Calculated properties

compound  case  functional  remark  ΔE<sub>HOMO</sub> relative to the polar Pca2_1 film, aligned at the anions [eV]  conduction-band-minimum shift from the polar Pca21 film's value, anion-aligned [eV]
antipolar orthorhombic (Pbca) Hf0.5Zr0.5O2  clamped to the polar phase's (111) plane at 0% biaxial strain, in its own lowest orientation, one quasi-random Hf16Zr16O64 cell  HSE06 on r2SCAN+rVV10 geometries  not checked against measurements  -0.12  -0.19
orthorhombic antipolar HfO<sub>2</sub> (space group No. 61, Pbca) containing calcium on 3.12% of its cation sites and charge-balancing oxygen vacancies on 1.56% of its O sites  film constrained in plane to the (001) net of the polar phase, biaxially strained by 0%, own lowest-energy orientation, alloy modeled by one Hf<sub>31</sub>CaO<sub>63</sub> SQS  HSE06 on r2SCAN+rVV10 geometries  not checked against measurements  -0.09  0.16
monoclinic (P21/c) Hf0.5Zr0.5O2 with Al on 6.25% of the cation sites and compensating vacancies on 1.56% of the O sites  clamped to the polar phase's (111) plane at -1% biaxial strain, in its own lowest orientation, one quasi-random Hf15Zr15Al2O63 cell  HSE06 on r2SCAN+rVV10 geometries  not checked against measurements; the monoclinic phase is strongly distorted  -0.14  0.41
tetragonal (P42/nmc) HfO2 with Mg on 3.12% of the cation sites and compensating vacancies on 1.56% of the O sites  clamped to the polar phase's (001) plane at 0% biaxial strain, in its own lowest orientation, one quasi-random Hf31MgO63 cell  HSE06 on r2SCAN+rVV10 geometries  not checked against measurements; the tetragonal cell is distorted, and is tetragonal only on average  0.02  0.44
Ti-substituted Hf<sub>0.5</sub>Zr<sub>0.5</sub>O<sub>2</sub> with the tetragonal P42/nmc structure and an Ti cation fraction of 6.25%  film constrained in plane to the (001) net of the polar phase, biaxially strained by -1%, own lowest-energy orientation, alloy modeled by one Hf<sub>15</sub>Zr<sub>15</sub>Ti<sub>2</sub>O<sub>64</sub> SQS  HSE06 on r2SCAN+rVV10 geometries  not checked against measurements  -0.13  0.31
orthorhombic antipolar Hf<sub>0.5</sub>Zr<sub>0.5</sub>O<sub>2</sub> (space group No. 61, Pbca) containing lanthanum on 6.25% of its cation sites and charge-balancing oxygen vacancies on 1.56% of its O sites  film constrained in plane to the (001) net of the polar phase, biaxially strained by +2%, own lowest-energy orientation, alloy modeled by one Hf<sub>15</sub>Zr<sub>15</sub>La<sub>2</sub>O<sub>63</sub> SQS  HSE06 on r2SCAN+rVV10 geometries  not checked against measurements  -0.02  0.25
Ce-substituted Hf<sub>0.5</sub>Zr<sub>0.5</sub>O<sub>2</sub> (monoclinic, P21/c) with a Ce cation fraction of 6.25%  film constrained in plane to the (001) net of the polar phase, biaxially strained by +1%, own lowest-energy orientation, alloy modeled by one Hf<sub>15</sub>Zr<sub>15</sub>Ce<sub>2</sub>O<sub>64</sub> SQS  HSE06 on r2SCAN+rVV10 geometries  not checked against measurements  -0.06  0.12
orthorhombic antipolar ZrO<sub>2</sub> (space group No. 61, Pbca) containing barium on 3.12% of its cation sites and charge-balancing oxygen vacancies on 1.56% of its O sites  film constrained in plane to the (001) net of the polar phase, biaxially strained by -2%, own lowest-energy orientation, alloy modeled by one Zr<sub>31</sub>BaO<sub>63</sub> SQS  HSE06 on r2SCAN+rVV10 geometries  not checked against measurements  -0.17  -0.21
antipolar orthorhombic (Pbca) Hf0.5Zr0.5O2 with Gd on 6.25% of the cation sites and compensating vacancies on 1.56% of the O sites  clamped to the polar phase's (111) plane at +3% biaxial strain, in its own lowest orientation, one quasi-random Hf15Zr15Gd2O63 cell  HSE06 on r2SCAN+rVV10 geometries  not checked against measurements; 4f levels left out  -0.07  0.43
titanium-doped ZrO<sub>2</sub> in the polar Pca2_1 phase, Ti on 6.25% of cation sites  film constrained in plane to the (111) net of the polar phase, biaxially strained by 0%, own lowest-energy orientation, alloy modeled by one Zr<sub>30</sub>Ti<sub>2</sub>O<sub>64</sub> SQS  HSE06 on r2SCAN+rVV10 geometries  not checked against measurements  0.00  0.00
Ge-substituted Hf<sub>0.5</sub>Zr<sub>0.5</sub>O<sub>2</sub> with the tetragonal P42/nmc structure and an Ge cation fraction of 6.25%  film constrained in plane to the (001) net of the polar phase, biaxially strained by -1%, own lowest-energy orientation, alloy modeled by one Hf<sub>15</sub>Zr<sub>15</sub>Ge<sub>2</sub>O<sub>64</sub> SQS  HSE06 on r2SCAN+rVV10 geometries  not checked against measurements  -0.12  0.38
Pca2₁ Hf<sub>0.5</sub>Zr<sub>0.5</sub>O<sub>2</sub> with 6.25% Ga on cation sites, compensated by vacancies on 1.56% of O sites  film constrained in plane to the (111) net of the polar phase, biaxially strained by +1%, own lowest-energy orientation, alloy modeled by one Hf<sub>15</sub>Zr<sub>15</sub>Ga<sub>2</sub>O<sub>63</sub> SQS  HSE06 on r2SCAN+rVV10 geometries  not checked against measurements  0.00  0.00
orthorhombic antipolar HfO<sub>2</sub> (space group No. 61, Pbca) containing barium on 3.12% of its cation sites and charge-balancing oxygen vacancies on 1.56% of its O sites  film constrained in plane to the (001) net of the polar phase, biaxially strained by -2%, own lowest-energy orientation, alloy modeled by one Hf<sub>31</sub>BaO<sub>63</sub> SQS  HSE06 on r2SCAN+rVV10 geometries  not checked against measurements  -0.19  -0.06
monoclinic HfO<sub>2</sub>, space group P21/c  epitaxially strained to the (111) plane of the polar phase at -2% biaxial strain, in its own lowest-energy orientation  HSE06 on r2SCAN+rVV10 geometries  not checked against measurements; the monoclinic phase is strongly distorted  -0.12  -0.01
O-deficient, Al-doped monoclinic ZrO<sub>2</sub> (P21/c), 6.25% of cation sites holding Al and 1.56% of O sites empty for charge neutrality  film constrained in plane to the (001) net of the polar phase, biaxially strained by -2%, own lowest-energy orientation, alloy modeled by one Zr<sub>30</sub>Al<sub>2</sub>O<sub>63</sub> SQS  HSE06 on r2SCAN+rVV10 geometries  not checked against measurements  -0.07  -0.11
Y-doped tetragonal (P42/nmc) ZrO<sub>2</sub> with Y on 6.25% of cation sites and compensating vacancies on 1.56% of O sites  film constrained in plane to the (111) net of the polar phase, biaxially strained by -1%, own lowest-energy orientation, alloy modeled by one Zr<sub>30</sub>Y<sub>2</sub>O<sub>63</sub> SQS  HSE06 on r2SCAN+rVV10 geometries  not checked against measurements  -0.13  0.71